Calculated properties

## bixbyite In2O3, magnesium dopant on an indium site neighboring a gallium dopant on an indium site, charge 0, spin 1/2, on the In site with 6 O at a mean 2.18 Å and the In site with 6 O at a mean 2.19 Å, about C1 symmetry, nucleus: In with 6 O at 2.13 to 2.29 Å, 4.7 Å from the atom with the most spin
DD-PBE0 on HSE06 geometries results
remark: a lower, rearranged state exists
¹¹⁵In nuclear quadrupole coupling constant: -85.7 MHz
Voronoi atomic spin population ρ: 0.001 electrons